Computed values

Task: estimate the PET-OMat-S (machine-learned potential) result for Ni3Co7 (C2/m).
Answer: ΔH_f 0.00 eV per atom

Q: What does r2SCAN+rVV10 give for nickel selenite (#62) (under biaxial strain of -1.5% in the (001) plane) (remark: not the ground state)?
A: The orientationally averaged effective hole mass (harmonic average) is 2.011 m_e and the largest single-site spin moment (m_max) is 1.703 Bohr magnetons.
Experiment gives unstrained NiSeO3 (perovskite, Pnma) an ordered moment of 2.11 μB (for Ni, 2.3 K, neutron powder diffraction).

Task: estimate the mBEEF result for molybdenum iron boride (#127) (+2.4% biaxial strain parallel to (110), zero out-of-plane strain).
Answer: magnetization M 0.47 Bohr magnetons per atom

Q: What does TM give for ScCl3 (P21/c) (at 8 GPa)?
A: The orientationally averaged effective hole mass (harmonic average) is 0.910 m_e.

Q: What does DFT (PBEsol) give for SrCu₂O₂ (#141) (+3% biaxial strain parallel to (100), zero out-of-plane strain) (remark: doubtful)?
A: The mean in-plane stress σ_∥ (positive = tensile) is 5.902 GPa.

Task: estimate the SCAN+rVV10 result for TiWAl₁₀ (#149) (remark: doubtful).
Answer: largest single-site spin moment (m_max) 0.753 Bohr magnetons

Q: What does PET-OMat-S (machine-learned potential) give for Nb5Ag3 (C2/m)?
A: The average volume per atom is 18.2 Å^3/atom.

Q: What does r2SCAN+D3(BJ) give for C₈H₆N₂O₂S₄ (#2) (at 6 gigapascals)?
A: The calculated VBM–CBM gap is 0.77 eV.